Within HSE, La2CoRh3Pt6 [C2/m] (remark: not the ground state; doubtful) is found to have an alloy formation enthalpy from the Cmmm parent compounds LaRh₂Pt₃ and LaCo₂Pt₃ of -11.88 meV/atom.